Mg5TeSe4 (P3m1), at 300 K | r2SCAN+rVV10 | lattice thermal conductivity 10 W/(m K) | isotopically pure lattice thermal conductivity 11 W/(m K) | lattice thermal conductivity in 100 nm grains 5.7 W/(m K) | lattice thermal diffusivity 7.1 mm²/s | isochoric heat capacity 1.40 MJ/(m³ K) | heat capacity weighted anharmonic linewidth percent of frequency 0.85
monoclinic ScGa7N8 (#8), at 300 K | r2SCAN | lattice thermal conductivity 90 W/(m K) | isotopically pure lattice thermal conductivity 98 W/(m K) | lattice thermal conductivity in 100 nm grains 29 W/(m K) | lattice thermal diffusivity 36 mm²/s | isochoric heat capacity 2.51 MJ/(m³ K) | heat capacity weighted anharmonic linewidth percent of frequency 0.29
Co2Mn3O8 (Pmn21), at 600 K | r2SCAN+U | lattice thermal conductivity (a) 10 W/(m K) | lattice thermal conductivity (b) 9.9 W/(m K) | lattice thermal conductivity (c) 4.7 W/(m K)
tetragonal Sr2MnTiO6 (#123), at 300 K | r2SCAN+U | lattice thermal conductivity 7.5 W/(m K) | isotopically pure lattice thermal conductivity 7.6 W/(m K) | lattice thermal conductivity in 100 nm grains 6.4 W/(m K) | lattice thermal diffusivity 2.6 mm²/s | isochoric heat capacity 2.87 MJ/(m³ K) | heat capacity weighted anharmonic linewidth percent of frequency 3.1
orthorhombic Y2MoO5 (#62), at 300 K | r2SCAN+U | lattice thermal conductivity (a) 7.2 W/(m K) | lattice thermal conductivity (b) 10 W/(m K) | lattice thermal conductivity (c) 7.5 W/(m K)
monoclinic MnPtSbO6 (#15), at 600 K | r2SCAN+U | lattice thermal conductivity (a) 6.9 W/(m K) | lattice thermal conductivity (b) 7.0 W/(m K) | lattice thermal conductivity (c) 3.6 W/(m K)
orthorhombic Ca2ZrO4 (#55), at 300 K | r2SCAN | lattice thermal conductivity 8.9 W/(m K) | isotopically pure lattice thermal conductivity 9.0 W/(m K) | lattice thermal conductivity in 100 nm grains 6.2 W/(m K) | lattice thermal diffusivity 3.5 mm²/s | isochoric heat capacity 2.51 MJ/(m³ K) | heat capacity weighted anharmonic linewidth percent of frequency 2.0
monoclinic CoCr2Se4 (#12), at 300 K | r2SCAN | lattice thermal conductivity 3.4 W/(m K) | isotopically pure lattice thermal conductivity 3.4 W/(m K) | lattice thermal conductivity in 100 nm grains 2.6 W/(m K) | lattice thermal diffusivity 1.7 mm²/s | isochoric heat capacity 2.05 MJ/(m³ K) | heat capacity weighted anharmonic linewidth percent of frequency 1.8
rhombohedral SrGe2P2 (#166), at 300 K | r2SCAN+rVV10 | lattice thermal conductivity (a) 7.2 W/(m K) | lattice thermal conductivity (b) 7.2 W/(m K) | lattice thermal conductivity (c) 3.6 W/(m K)
tetragonal MnTaMoO6 (#102), at 300 K | r2SCAN+U | lattice thermal conductivity (a) 5.0 W/(m K) | lattice thermal conductivity (b) 5.0 W/(m K) | lattice thermal conductivity (c) 3.8 W/(m K)
MgIn2Te4 (R-3m), at 300 K | r2SCAN+rVV10 | lattice thermal conductivity (a) 4.7 W/(m K) | lattice thermal conductivity (b) 4.7 W/(m K) | lattice thermal conductivity (c) 1.0 W/(m K)
orthorhombic Ba3SrS4 (#65), at 600 K | r2SCAN+rVV10 | lattice thermal conductivity 2.6 W/(m K) | isotopically pure lattice thermal conductivity 2.6 W/(m K) | lattice thermal conductivity in 100 nm grains 1.6 W/(m K) | lattice thermal diffusivity 2.0 mm²/s | isochoric heat capacity 1.31 MJ/(m³ K) | heat capacity weighted anharmonic linewidth percent of frequency 5.5
monoclinic MgPSeS2 (#12), at 300 K | r2SCAN+rVV10 | lattice thermal conductivity (a) 8.4 W/(m K) | lattice thermal conductivity (b) 7.9 W/(m K) | lattice thermal conductivity (c) 2.3 W/(m K)
monoclinic Ba2YS3 (#12), at 600 K | r2SCAN+rVV10 (remark: metallic, and in good metals electrons carry most of the heat; the lattice part leaves out scattering by electrons, so may be too high) | lattice thermal conductivity (a) 3.0 W/(m K) | lattice thermal conductivity (b) 2.9 W/(m K) | lattice thermal conductivity (c) 2.8 W/(m K)
NaLuCl4 (Pbcn), at 300 K | r2SCAN+rVV10 | lattice thermal conductivity 0.75 W/(m K) | isotopically pure lattice thermal conductivity 0.75 W/(m K) | lattice thermal conductivity in 100 nm grains 0.64 W/(m K) | lattice thermal diffusivity 0.50 mm²/s | isochoric heat capacity 1.51 MJ/(m³ K) | heat capacity weighted anharmonic linewidth percent of frequency 5.6
CaSF (Cmce), at 300 K | r2SCAN | lattice thermal conductivity 3.7 W/(m K) | isotopically pure lattice thermal conductivity 3.7 W/(m K) | lattice thermal conductivity in 100 nm grains 3.1 W/(m K) | lattice thermal diffusivity 1.7 mm²/s | isochoric heat capacity 2.16 MJ/(m³ K) | heat capacity weighted anharmonic linewidth percent of frequency 2.6
orthorhombic K5Li2EuF10 (#62), at 300 K | r2SCAN | lattice thermal conductivity (a) 0.96 W/(m K) | lattice thermal conductivity (b) 1.0 W/(m K) | lattice thermal conductivity (c) 1.1 W/(m K)
monoclinic SrCa4O5 (#12), at 600 K | r2SCAN | lattice thermal conductivity (a) 3.8 W/(m K) | lattice thermal conductivity (b) 4.6 W/(m K) | lattice thermal conductivity (c) 3.4 W/(m K)
pyrite-type PtAs2, at 300 K | r2SCAN | lattice thermal conductivity 27 W/(m K) | isotopically pure lattice thermal conductivity 27 W/(m K) | lattice thermal conductivity in 100 nm grains 11 W/(m K) | lattice thermal diffusivity 13 mm²/s | isochoric heat capacity 2.12 MJ/(m³ K) | heat capacity weighted anharmonic linewidth percent of frequency 0.22 [experiment: thermal conductivity 40 W/(m K) (300 K)]
Sr5CaTe6 (C2/m), at 600 K | r2SCAN+rVV10 | lattice thermal conductivity 3.2 W/(m K) | isotopically pure lattice thermal conductivity 3.3 W/(m K) | lattice thermal conductivity in 100 nm grains 2.5 W/(m K) | lattice thermal diffusivity 2.8 mm²/s | isochoric heat capacity 1.14 MJ/(m³ K) | heat capacity weighted anharmonic linewidth percent of frequency 2.6
orthorhombic BaSr2S3 (#71), at 300 K | r2SCAN+rVV10 | lattice thermal conductivity (a) 6.3 W/(m K) | lattice thermal conductivity (b) 6.3 W/(m K) | lattice thermal conductivity (c) 5.5 W/(m K)
cubic Sr6SnO8 (#225), at 600 K | r2SCAN | lattice thermal conductivity 2.7 W/(m K) | isotopically pure lattice thermal conductivity 2.7 W/(m K) | lattice thermal conductivity in 100 nm grains 2.0 W/(m K) | lattice thermal diffusivity 1.2 mm²/s | isochoric heat capacity 2.30 MJ/(m³ K) | heat capacity weighted anharmonic linewidth percent of frequency 5.9
orthorhombic SrNb8O14 (#55), at 300 K | r2SCAN | lattice thermal conductivity 3.6 W/(m K) | isotopically pure lattice thermal conductivity 3.6 W/(m K) | lattice thermal conductivity in 100 nm grains 2.6 W/(m K) | lattice thermal diffusivity 1.4 mm²/s | isochoric heat capacity 2.62 MJ/(m³ K) | heat capacity weighted anharmonic linewidth percent of frequency 1.7
CaLaNiFeO6 (Pc), at 300 K | r2SCAN+U | lattice thermal conductivity (a) 3.7 W/(m K) | lattice thermal conductivity (b) 3.2 W/(m K) | lattice thermal conductivity (c) 3.5 W/(m K)
monoclinic Ca2RhSnO6 (#14), at 600 K | r2SCAN | lattice thermal conductivity 3.7 W/(m K) | isotopically pure lattice thermal conductivity 3.7 W/(m K) | lattice thermal conductivity in 100 nm grains 3.1 W/(m K) | lattice thermal diffusivity 1.1 mm²/s | isochoric heat capacity 3.27 MJ/(m³ K) | heat capacity weighted anharmonic linewidth percent of frequency 3.7
Zn2MnTeO6 (C2/c), at 300 K | r2SCAN+U | lattice thermal conductivity (a) 7.3 W/(m K) | lattice thermal conductivity (b) 9.4 W/(m K) | lattice thermal conductivity (c) 10 W/(m K)
rhombohedral Li7SbO6 (#146), at 300 K | r2SCAN | lattice thermal conductivity (a) 4.4 W/(m K) | lattice thermal conductivity (b) 4.4 W/(m K) | lattice thermal conductivity (c) 6.0 W/(m K)
Ba2La2Se5 (Cmce), at 300 K | r2SCAN+rVV10 | lattice thermal conductivity 1.3 W/(m K) | isotopically pure lattice thermal conductivity 1.3 W/(m K) | lattice thermal conductivity in 100 nm grains 1.1 W/(m K) | lattice thermal diffusivity 0.98 mm²/s | isochoric heat capacity 1.34 MJ/(m³ K) | heat capacity weighted anharmonic linewidth percent of frequency 1.9
hexagonal Al2(HPO3)3 (#176), at 300 K | r2SCAN | lattice thermal conductivity 6.1 W/(m K) | isotopically pure lattice thermal conductivity 6.2 W/(m K) | lattice thermal conductivity in 100 nm grains 4.0 W/(m K) | lattice thermal diffusivity 3.0 mm²/s | isochoric heat capacity 2.01 MJ/(m³ K) | heat capacity weighted anharmonic linewidth percent of frequency 1.8
monoclinic Bi2AsS2 (#12), at 600 K | r2SCAN+rVV10 | lattice thermal conductivity (a) 0.61 W/(m K) | lattice thermal conductivity (b) 1.6 W/(m K) | lattice thermal conductivity (c) 0.69 W/(m K)
rhombohedral Ba3YIrO6 (#167), at 600 K | r2SCAN | lattice thermal conductivity (a) 2.3 W/(m K) | lattice thermal conductivity (b) 2.3 W/(m K) | lattice thermal conductivity (c) 4.2 W/(m K)
trigonal AgRuTeO6 (#163), at 300 K | r2SCAN | lattice thermal conductivity (a) 7.8 W/(m K) | lattice thermal conductivity (b) 7.8 W/(m K) | lattice thermal conductivity (c) 1.8 W/(m K)